First-principles data

Compound & Space group & Case & Theory & Remark & Result & experimental value \\
\hline
Ca5Si2Bi & I4/mcm & - & r2SCAN & - & E_form -0.76 eV atom⁻¹ & - \\
CuPt-ordered Ga2AsP & R3m & temperature: 300 & PBEsol & - & κ_lat,c (300 K, BTE, PBEsol) 33.80 W m⁻¹ K⁻¹ & GaP0.5As0.5 (alloy, F-43m): thermal conductivity 0.14 W/(cm K) (polycrystal, 273 K, Te-, Se- or Si-doped, n = 2-4e18 cm-3) \\
Ru3SnC & Pm-3m & - & r2SCAN & - & volume 13.4 Å³/atom & - \\
SmZrSn & I4/mmm & - & r2SCAN & - & bulk modulus B 75 GPa & - \\
BiGa2S4 & P4/nnc & - & r2SCAN+rVV10 & - & volume 24.0 Å³/atom & - \\
Dy2Fe5B4 & Fmmm & - & r2SCAN & 4f moments left out; the magnetic order is undecided & largest local moment 2.28 μB; magnetic polarization J 0.45 T; Fermi-level spin polarization magnitude 12 %; energy advantage of parallel spin alignment over the best alternative arrangement 3 meV per magnetic atom & - \\
pyrite-type palladium diantimonide & - & - & r2SCAN & - & shear modulus μ 37 GPa; elastic modulus 98 GPa & - \\
Mg2CdIn5 & Pbam & - & r2SCAN with the coupling to phonons & - & r2SCAN electronic specific heat coefficient γ, including any spin-orbit correction 12.03 mJ/(mol K²) & - \\
CuRuO4(010) & Cmmm & - & r2SCAN & - & work function φ 6.78 eV & - \\
Y3ScO6 & Ia-3 & - & r2SCAN+rVV10 & - & volume 14.0 Å³/atom & - \\
Pt2Te & Fm-3m & - & G0W0 from r2SCAN & - & G0W0 electron lifetime at 2 eV 7.7 fs; electron IMFP at 2 eV (G0W0) 3.7 nm; electron IMFP at 5 eV (G0W0) 1.7 nm; G0W0 hole lifetime at 2 eV 6.2 fs; hot-hole inelastic mean free path λ_h at 2 eV from one-shot GW 3.0 nm & - \\
YBiO3 & R3c & - & r2SCAN+rVV10 & - & bulk modulus B 71 GPa & - \\
SrPbTeO6 & P312 & - & r2SCAN & - & volume 15.3 Å³/atom & - \\
Zn5Te4Se & I-4 & - & r2SCAN & - & crystallographic density D_x 5.57 g/cm3; energy relative to competing phases 9 meV/atom; cohesive energy E_c 2.51 eV atom⁻¹ & - \\
La6Ir3Sn & P2_1/m & - & r2SCAN & - & E_form -0.78 eV atom⁻¹ & - \\
BaDy2S4 & I41/amd & - & HSE06, of the electrons alone, at long wavelengths & - & Δn 0.052; refraction index 2.213 & - \\